First-principles data

Q: What does rVV10 give for orthorhombic TiBr2I (Cmcm, no. 63)?
A: The a is 11.43 angstrom, the b-axis lattice constant is 7.040 angstrom and the lattice parameter c is 6.102 angstrom.

Task: estimate the r2SCAN+D3(BJ) result for rhombohedral In3Te4 (indium telluride) (R-3m, no. 166).
Answer: a 4.283 angstrom and lattice parameter c 40.87 angstrom
In the lab, it shows a = 4.27, c = 40.9 Å (hR7).

Q: What does r2SCAN meta-GGA give for Ge substituting for Bi in Sr2ZnPBi (P-1) (1 in 6)?
A: The a is 4.415 angstrom, the b-axis lattice constant is 7.664 angstrom, the lattice parameter c is 9.495 angstrom, the average of the 2 shortest interatomic distances from the doping site is 2.461 angstrom and the change in average atomic volume is -1.460 %.

Task: estimate the r2SCAN meta-GGA result for an Ag atom occupying a Sn lattice site (AgSn) in hexagonal Ti-Sn compound Ti2Sn (P63/mmc, no. 194) (1 out of 12).
Answer: a 4.719 angstrom, lattice parameter c 5.631 angstrom, average of the 11 shortest interatomic distances from the doping site 2.910 angstrom and change in average atomic volume -0.255 %

Task: estimate the r2SCAN meta-GGA result for Cl substituting for S (site 1 of 3) in Zn8S3Se4Te (Pm) (1 in 6).
Answer: a 6.924 angstrom, b-axis lattice constant 4.015 angstrom, lattice parameter c 13.08 angstrom, average of the 4 shortest interatomic distances from the doping site 2.603 angstrom and change in average atomic volume 2.272 %

Q: What does r2SCAN meta-GGA give for a Bi atom occupying a Sn lattice site (BiSn) (site 1 of 2) in monoclinic MgPbSn2Te4 (magnesium lead tin telluride) (P2/m, no. 10) (1 out of 8)?
A: The a is 7.744 angstrom, the b-axis lattice constant is 4.471 angstrom, the lattice parameter c is 7.784 angstrom and the change in average atomic volume is 0.207 %.

Task: estimate the r2SCAN meta-GGA result for a Ti atom occupying a Sc lattice site (TiSc) in tetragonal Y4ScAs5 (yttrium scandium arsenide) (I4/m, no. 87) (1 out of 4).
Answer: a 9.071 angstrom, lattice parameter c 5.757 angstrom, average of the 6 shortest interatomic distances from the doping site 2.742 angstrom and change in average atomic volume -0.921 %

Task: estimate the r2SCAN+rVV10 result for cubic GeTe.
Answer: a 5.946 angstrom, density ρ 6.327 g/cc, average nearest-neighbor distance 2.973 angstrom and average distance d_avg from Te to the 6 nearest atoms 2.973 angstrom
In experiments on it, a = 6.012 Å (β, cubic) and the density is 6.14 g/cm³ (halite).

Task: estimate the r2SCAN meta-GGA result for a Cr atom occupying a Mo lattice site (CrMo) (8-fold site) in trigonal Ta-W-Mo compound Ta4W2Mo3 (P-3m1, no. 164) (1 out of 12).
Answer: a 4.530 angstrom, lattice parameter c 8.354 angstrom, average of the 8 shortest interatomic distances from the doping site 2.743 angstrom and change in average atomic volume -0.583 %

Task: estimate the r2SCAN meta-GGA result for a Te atom occupying a Cl lattice site (TeCl) in tetragonal Rb2GeCl4Br2 (I4/mmm, no. 139) (1 out of 16).
Answer: a 7.306 angstrom, lattice parameter c 10.15 angstrom, average nearest-neighbor distance at the doped site 2.611 angstrom and change in average atomic volume 2.281 %

Q: What does r2SCAN meta-GGA give for K2MnF6 (Fm-3m)?
A: The a is 8.118 angstrom.
When K2MnF6 (Fm-3m) is measured, a = 8.28 Å (cubic, K2PtCl6 type, X-ray diffraction).

Q: What does r2SCAN meta-GGA give for a Li atom occupying a Zn lattice site (LiZn) in tetragonal Ag-Zn-Sn compound Ag2Zn2Sn (P4/mbm, no. 127) (1 out of 12)?
A: The a is 7.757 angstrom, the lattice parameter c is 3.015 angstrom, the average of the 11 shortest interatomic distances from the doping site is 2.866 angstrom and the change in average atomic volume is -0.115 %.

Q: What does r2SCAN meta-GGA give for a Se atom occupying a Br lattice site (SeBr) in tetragonal Cs2PdI2Br4 (I4/mmm, no. 139) (1 out of 16)?
A: The a is 8.538 angstrom, the lattice parameter c is 9.104 angstrom, the average nearest-neighbor distance at the doped site is 2.428 angstrom and the change in average atomic volume is -0.023 %.

Q: What does r2SCAN meta-GGA give for rhombohedral Sn6SiGe7 (R3m, no. 160)?
A: The a is 4.275 angstrom and the lattice parameter c is 73.68 angstrom.

Task: estimate the r2SCAN meta-GGA result for tetragonal Ni-Cu compound Ni3Cu4 (I4/mmm, no. 139).
Answer: a 2.493 angstrom and lattice parameter c 24.76 angstrom

Q: What does r2SCAN meta-GGA give for cubic Ir-Co compound Ir7Co (Fm-3m, no. 225)?
A: The a is 7.642 angstrom.

Q: What does DFT (PBEsol) give for W substituting for Mo (14-fold site) in Nb4Mo3Fe (Pmmm) (1 in 12)?
A: The a is 3.167 angstrom, the b-axis lattice constant is 4.467 angstrom, the lattice parameter c is 8.901 angstrom, the average of the 14 shortest interatomic distances from the doping site is 2.918 angstrom and the change in average atomic volume is 0.109 %.

Task: estimate the r2SCAN meta-GGA result for a Co atom occupying a Fe lattice site (CoFe) in tetragonal Zr-Fe-Ni compound Zr4FeNi (I422, no. 97) (1 out of 4).
Answer: a 6.335 angstrom, lattice parameter c 5.524 angstrom, average of the 10 shortest interatomic distances from the doping site 2.733 angstrom and change in average atomic volume -0.510 %

Task: estimate the r2SCAN meta-GGA result for orthorhombic TaSi3C4 (Amm2, no. 38).
Answer: a 3.146 angstrom, b-axis lattice constant 6.414 angstrom and lattice parameter c 9.021 angstrom

Q: What does r2SCAN meta-GGA give for a Pd atom occupying a Ge lattice site (PdGe) in spinel Mg2GeO4 (1 out of 8)?
A: The a is 8.293 angstrom, the average of the 4 shortest interatomic distances from the doping site is 1.983 angstrom and the change in average atomic volume is 1.658 %.

Q: What does HSE06 hybrid DFT give for monoclinic LiCrGe2O6 (C2/c, no. 15)?
A: The a is 10.13 angstrom, the b-axis lattice constant is 8.609 angstrom, the lattice parameter c is 5.497 angstrom, the density ρ is 4.465 g/cc, the average nearest-neighbor distance is 1.787 angstrom and the interaxial angle β in the conventional cell is 111.3 °.

Task: estimate the r2SCAN meta-GGA result for tetragonal LaRhPdSi2 (lanthanum rhodium palladium silicide) (I-4m2, no. 119).
Answer: a 4.199 angstrom and lattice parameter c 10.13 angstrom

Q: What does r2SCAN meta-GGA give for tetragonal La-Sn-Bi compound LaSnBi2 (P4/mmm, no. 123)?
A: The a is 5.045 angstrom and the lattice parameter c is 4.760 angstrom.

Task: estimate the DFT (PBEsol) result for a Pb atom occupying a Sb lattice site (PbSb) in orthorhombic CuSbSnS4 (Imma, no. 74) (1 out of 4).
Answer: a 7.420 angstrom, b-axis lattice constant 7.648 angstrom, lattice parameter c 10.55 angstrom, average of the 6 shortest interatomic distances from the doping site 2.800 angstrom and change in average atomic volume 0.491 %